Simulation summary

With r2SCAN+rVV10, we obtain for Na2PdF5 (space group P21/c) a modulus of rigidity of 16 GPa and an elastic modulus of 44 GPa. Calculations on Pt3SnBi2 (space group Cmcm) with r2SCAN+rVV10 yield a modulus of rigidity of 35 GPa and an elastic modulus of 97 GPa. With r2SCAN+rVV10, we obtain for SiAs4Se8 (space group P-1) a modulus of rigidity of 8 GPa and an elastic modulus of 21 GPa. With r2SCAN, we obtain for FeB-type YPt a modulus of rigidity of 35 GPa and an elastic modulus of 96 GPa. Calculations on Ag4Cd8Pb (space group I4/mmm) with r2SCAN yield a modulus of rigidity of 22 GPa and an elastic modulus of 59 GPa. With r2SCAN+rVV10, we obtain for Tb4InSe3 (space group I4/mmm) a modulus of rigidity of 45 GPa and an elastic modulus of 113 GPa. With r2SCAN, we obtain for CaPtSn (space group Pnma) a modulus of rigidity of 32 GPa and an elastic modulus of 85 GPa. With r2SCAN+rVV10, we obtain for AuSe2 (space group P21/m) a modulus of rigidity of 20 GPa and an elastic modulus of 50 GPa. With r2SCAN, we obtain for Ca4Zr4SnGe7O28 (space group P1) a modulus of rigidity of 49 GPa and an elastic modulus of 130 GPa. With r2SCAN, we obtain for Nb2W3Mo2 (space group R-3m) a modulus of rigidity of 116 GPa and an elastic modulus of 303 GPa. Calculations on K4HfTe4 (space group P42/nmc) with r2SCAN+rVV10 yield a modulus of rigidity of 6 GPa and an elastic modulus of 16 GPa. Calculations on Hf7Se (space group Fm-3m) with r2SCAN yield a modulus of rigidity of 46 GPa and an elastic modulus of 121 GPa. Calculations on MoPt5 (space group Cmmm) with r2SCAN yield a modulus of rigidity of 93 GPa and an elastic modulus of 251 GPa. Calculations on TiVCu (space group P4/nmm) with r2SCAN yield a modulus of rigidity of 61 GPa and an elastic modulus of 158 GPa. With r2SCAN, we obtain for In7V8WO32 (space group C2/m) a modulus of rigidity of 45 GPa and an elastic modulus of 116 GPa. With r2SCAN+rVV10, we obtain for 24R-SiC (space group R3m) a modulus of rigidity of 203 GPa and an elastic modulus of 470 GPa. Measurements on SiC (phase not stated) find a shear modulus of 169 GPa (296 K, listed among synthetic fibers) and a Young's modulus of 410 GPa (dense ceramic). With r2SCAN+rVV10, we obtain for Ba2HfO4 (space group Pbam) a modulus of rigidity of 46 GPa and an elastic modulus of 120 GPa. Calculations on olivine-type NaGdGeO4 with r2SCAN yield a modulus of rigidity of 44 GPa and an elastic modulus of 113 GPa. With r2SCAN+rVV10, we obtain for K3SmCl6 (space group R3) a modulus of rigidity of 6 GPa and an elastic modulus of 15 GPa. Calculations on Sc4SeS4 (space group C2/m) with r2SCAN yield a modulus of rigidity of 49 GPa and an elastic modulus of 120 GPa. With r2SCAN, we obtain for Zr3Pd4 (space group R-3) a modulus of rigidity of 32 GPa and an elastic modulus of 91 GPa. Calculations on ThCuAl2 (space group Cmcm) with r2SCAN yield a modulus of rigidity of 61 GPa and an elastic modulus of 154 GPa. With r2SCAN+rVV10, we obtain for HoSbTe3 (space group R-3m) a modulus of rigidity of 17 GPa and an elastic modulus of 43 GPa. Calculations on RbB6 (space group Pm-3m) with r2SCAN yield a modulus of rigidity of 119 GPa and an elastic modulus of 277 GPa.